Pt₂TaZn₂ (Cmmm) by r2SCAN meta-GGA → reflectivity for light of wavelength 450 nm 46 %, reflectivity for light of wavelength 550 nm 51 %, reflectivity for light of wavelength 633 nm 56 %, reflectivity for light of wavelength 650 nm 57 %
As₃ScSr₃ (Cmce) by r2SCAN+rVV10 → m_h* (∥ c) 0.55 m₀, hole effective mass along the a axis 2.6 m₀, hole effective mass along the b axis 5.7 m₀
K2Mn3Br2Cl6 (R-3m) by r2SCAN+U+rVV10 → mean atomic spin moment of manganese including its induced spin density 5 μB
CsMnMoCl6 (P312) by r2SCAN+U+rVV10 → ΔE_hull 30 meV/atom, mass density 2.92 g/cc
Ba2CaAg2S4 (C2/m) by r2SCAN+rVV10 → shear modulus 28.7 GPa, elastic modulus 73.6 GPa, Poisson coefficient 0.28, mass density 5.02 g/cc, modulus of hydrostatic compression 56.7 GPa, universal anisotropy index A^U 0.17
CaCu₂SrZn₂ (P3̄m1) by r2SCAN meta-GGA → formation energy from the elements -0.17 eV atom⁻¹
CrInLi₂O₄ (I4̄m2) by r2SCAN+U → m_e* in the ab plane 0.67 m₀
K2CdZn2Te4 (C2/m) by r2SCAN+rVV10 → average Bader volume of K 22.8 Å3, average Bader volume of Cd 20.3 Å3, average Bader volume of Zn 16.1 Å3, average Bader volume of Te 45.2 Å3